migration of N along a Σ3 [1-10](111) symmetric tilt grain boundary in fcc-Rh was studied in RPBE (remark: the same calculation in r2SCAN missed its lab check), where its diffusion barrier of interstitial N along [1-10] equals 0.99 eV and its diffusion barrier of interstitial N along [11-2] equals 0.99 eV.
the reaction WCl6* → WCl5* + Cl* on Si-terminated tetragonal WSi2(112) was studied in harmonic transition-state theory on RPBE//rev-vdW-DF2 (remark: the barrier may be too low, as DFT didn't follow the whole path), where its log₁₀ of the forward rate constant k<sub>f</sub> (s⁻¹) at 200 °C equals 12.9, its log₁₀ of the forward rate constant k<sub>f</sub> (s⁻¹) at 300 °C equals 12.8, its log₁₀ of the forward rate constant k<sub>f</sub> (s⁻¹) at 400 °C equals 12.8, its log10(k<sub>rev</sub>/s⁻¹) at 300 °C, per site at unit coverages equals 3.8 and its log10 of the reactive sticking coefficient at 300 °C equals 0.0.
P21/c HfO<sub>2</sub> with 9.38% of the cations replaced by Mg, charge-balanced by O vacancies at 4.69% site concentration (stress-free, one quasi-random Hf29Mg3O61 cell) was studied in r2SCAN+rVV10, where its effective number of nearest neighbors of Mg equals 5.7, its mean bond distance of Mg to its bonded neighbours equals 2.107 Å, its effective number of nearest neighbors of Hf equals 6.5, its mean bond distance of Hf to its bonded neighbours equals 2.115 Å, its effective number of nearest neighbors of O equals 3.4 and its mean bond distance of O to its bonded neighbours equals 2.116 Å.
Within r2SCAN+rVV10, a C atom (bonded to 3 H and Si; one of 3 alike) of intact adsorbed SiMe3(OMe) on Ir(111), with a quarter layer of O in fcc hollows (2×2) (coverage 0.98 per nm²) (remark: a bond of the surface opens) is found to have a d(C–H) of 1.09 Å, a d(C–Si) of 1.87 Å and a vertical distance above the highest heavy atom of the adsorbate-free surface of 4.0 Å.
Within RPBE//rev-vdW-DF2, scission of surface-bound CCHC into surface-bound CHC and a carbon adatom on Ru(0001) (remark: not checked against measurements) is found to have a reaction energy relative to isolated adsorbed species, without coadsorbate interactions of -0.27 eV.
[MoF<sub>2</sub>(OH)<sub>2</sub>(H<sub>2</sub>O)<sub>2</sub>](aq) (distorted octahedral, triplet) was studied in ωB97M-V/SMD//B3LYP-D4 with no outer waters, where its lowest Mo–F Wiberg bond index equals 0.55, its maximum Mo–F Wiberg bond index equals 0.56, its smallest Mo–O(hydroxide) Wiberg bond index (WBI) equals 0.82, its largest Mo–hydroxide Wiberg bond order equals 0.89, its smallest WBI between Mo and a coordinated water molecule equals 0.23 and its WBI_max(Mo–OH₂) equals 0.29.
Within r2SCAN ΔSCF on r2SCAN+rVV10 geometries, a surface N atom (bonded to 2 H and Al, and to Al of the adsorbate; donating 2 H bonds to N; level with the adsorbate-free surface's top heavy atom) beside the adsorbed product of the step N-H* + AlCl3 → N-AlCl2* + HCl on AlN(10-10) slab with each top Al terminated by a single NH<sub>2</sub> and each top N by a single H (coverage 1.08 per nm²) (remark: its lab check passed, but had no case like this; the product may have lower forms) is found to have a N 1s binding energy (referenced to the vacuum level of the adsorbate-free surface, calibrated to one measured line) of 402.87 eV, a XPS chemical shift of N 1s from the substrate component of 2.00 eV, an initial-state term of ΔE<sub>B</sub>(N 1s) relative to the substrate line of 0.99 eV and a screening component of the substrate-referenced nitrogen 1s binding-energy shift of 1.01 eV.
the reaction cyclo[C(CCH2)CCHCHCH]* → cyclo[C(C)CCHCHCH]* + CH2* on Ni/Si-terminated NiSi(111) was studied in optB88-vdW//rev-vdW-DF2 (remark: the same calculation in rev-vdW-DF2 missed its lab check; the barrier may be too low, as DFT didn't follow the whole path), where its activation barrier relative to the adsorbed reactant equals 1.48 eV.